Calculated properties

Within DFT (r2SCAN), an O atom (bonded to 2 In and 2 Zn; 3.31 Å from the defect) at an O vacancy holding one H (charge -1; as H on metal; the missing O was bonded to 1 In, 1 Ga and 2 Zn; nearest metals Zn at 1.8 Å, Zn at 1.9 Å, Ga at 2.1 Å, In at 2.4 Å and In at 3.4 Å) in amorphous In-Ga-Zn oxide (In:Ga:Zn = 2:3:1) (remark: such values missed their lab check; a learned potential made the glass; metals trap two of the electrons, and in HSE06 such forms are almost never as stable as charge +1) is found to have a ¹⁷O C_Q of -1.66 MHz and an EFG asymmetry parameter η of 0.66.
Within LAK on r2SCAN geometries, an O atom (bonded to 2 In and 1 Zn; 3.97 Å from the defect) at interstitial H (charge +1; as a hydroxyl; nearest metals Ga at 2.4 Å, Zn at 2.4 Å, Ga at 2.9 Å, Zn at 3.0 Å and In at 3.3 Å) in amorphous In-Ga-Zn oxide (In:Ga:Zn = 2:1:2) (remark: such values missed their lab check; a learned potential made the glass) is found to have a ¹⁷O C_Q of 4.67 MHz.
Within DFT (r2SCAN), an O atom (bonded to 2 In and 2 Zn; 3.48 Å from the defect) at an O vacancy holding one H (charge -1; as H on metal; the missing O was bonded to 2 In and 2 Zn; nearest metals Zn at 1.8 Å, In at 1.9 Å, In at 1.9 Å, Zn at 2.5 Å and Zn at 3.1 Å) in amorphous In-Ga-Zn oxide (In:Ga:Zn = 5:1:6) (remark: such values missed their lab check; a learned potential made the glass; the structure isn't a minimum in HSE06; metals trap two of the electrons, and in HSE06 such forms are almost never as stable as charge +1) is found to have a ¹⁷O C_Q of 2.87 MHz and an EFG asymmetry parameter η of 0.20.
An O atom (bonded to 3 In and 1 Ga; 3.39 Å from the defect) at an O vacancy holding one H (charge -1; as H on metal; the missing O was bonded to 2 In and 2 Ga; nearest metals Ga at 1.6 Å, In at 2.1 Å, Ga at 2.2 Å, In at 2.8 Å and Zn at 3.4 Å) in amorphous In-Ga-Zn oxide (In:Ga:Zn = 3:2:1) was studied in HSE06 on r2SCAN geometries (remark: such values missed their lab check; a learned potential made the glass; it may ionize in a larger cell; metals trap two of the electrons, and in HSE06 such forms are almost never as stable as charge +1), where its ¹⁷O C_Q equals 2.13 MHz.
Within DFT (r2SCAN), an O atom (bonded to 2 In and 2 Zn; 2.55 Å from the defect) at an O vacancy (charge +2; the missing O was bonded to 4 In; nearest metals In at 2.2 Å, In at 2.3 Å, In at 2.4 Å, In at 2.8 Å and Zn at 3.2 Å) in amorphous In-Zn oxide (In:Zn = 1:1) (remark: such values missed their lab check; a learned potential made the glass) is found to have a ¹⁷O C_Q of 3.55 MHz and an EFG asymmetry parameter η of 0.54.
An O atom (bonded to 3 In and 1 Ga; 2.83 Å from the defect) at an O vacancy holding one H (charge +1; as H on metal; the missing O was bonded to 2 In and 1 Ga; nearest metals Ga at 1.9 Å, In at 2.1 Å, In at 2.4 Å, Ga at 3.0 Å and In at 3.1 Å) in non-crystalline In-Ga oxide of metal composition In:Ga = 2:1 was studied in LAK on r2SCAN geometries (remark: such values missed their lab check; a learned potential made the glass), where its ¹⁷O C_Q equals 3.59 MHz.
Within HSE06 on r2SCAN geometries, an O atom (bonded to 4 Zn; 3.56 Å from the defect) at interstitial H (charge -1; as a hydroxyl; nearest metals Zn at 2.5 Å, In at 2.5 Å, Zn at 2.6 Å, In at 2.7 Å and Zn at 2.7 Å) in non-crystalline In-Zn oxide of metal composition In:Zn = 1:3 (remark: such values missed their lab check; a learned potential made the glass; it may ionize in a larger cell; metals trap two of the electrons, and in HSE06 such forms are almost never as stable as charge +1) is found to have a ¹⁷O C_Q of -2.70 MHz.
An O atom (bonded to 2 In and 1 Ga at 1.85 to 2.09 Å) in amorphous In-Ga-Zn-O (In:Ga:Zn = 1:2:1) (quenched, defect-free, sample ID 5) was studied in HSE06 on r2SCAN geometries (remark: such values missed their lab check; a learned potential made the glass), where its ¹⁷O C_Q equals 4.51 MHz.
An O atom (bonded to 3 In; 3.87 Å from the defect) at an O vacancy (charge +2; the missing O was bonded to 3 In; nearest metals In at 2.1 Å, In at 2.1 Å, In at 2.7 Å, Zn at 3.0 Å and In at 3.8 Å) in non-crystalline In-Zn oxide of metal composition In:Zn = 5:1 was studied in LAK on r2SCAN geometries (remark: such values missed their lab check; a learned potential made the glass), where its ¹⁷O C_Q equals 3.03 MHz.
Within LAK on r2SCAN geometries, an O atom (bonded to 1 In and 2 Ga; 3.60 Å from the defect) at interstitial H (charge -1; as a hydroxyl; nearest metals Ga at 2.4 Å, Ga at 2.5 Å, In at 2.6 Å, Ga at 3.0 Å and Ga at 3.1 Å) in non-crystalline In-Ga oxide of metal composition In:Ga = 1:5 (remark: such values missed their lab check; a learned potential made the glass; metals trap two of the electrons, and in HSE06 such forms are almost never as stable as charge +1) is found to have a ¹⁷O C_Q of 5.80 MHz.
Within DFT (r2SCAN), an O atom (bonded to 3 Ga; 3.70 Å from the defect) at an O vacancy (charge 0; the missing O was bonded to 2 Ga; nearest metals Ga at 1.4 Å, Ga at 1.6 Å, Ga at 2.7 Å, Ga at 3.6 Å and Ga at 3.6 Å) in a-Ga$_2$O$_3$ (remark: such values missed their lab check; a learned potential made the glass) is found to have a ¹⁷O C_Q of 5.50 MHz and an EFG asymmetry parameter η of 0.27.
Within DFT (r2SCAN), an O atom (bonded to 1 In and 3 Zn; 2.88 Å from the defect) at an O vacancy holding one H (charge -1; as H on metal; the missing O was bonded to 1 Ga and 2 Zn; nearest metals Zn at 1.4 Å, Ga at 1.8 Å, Zn at 2.0 Å, Zn at 3.4 Å and In at 3.6 Å) in amorphous In-Ga-Zn oxide (In:Ga:Zn = 1:1:4) (remark: such values missed their lab check; a learned potential made the glass; it may ionize in a larger cell; metals trap two of the electrons, and in HSE06 such forms are almost never as stable as charge +1) is found to have a ¹⁷O C_Q of -2.45 MHz and an EFG asymmetry parameter η of 0.37.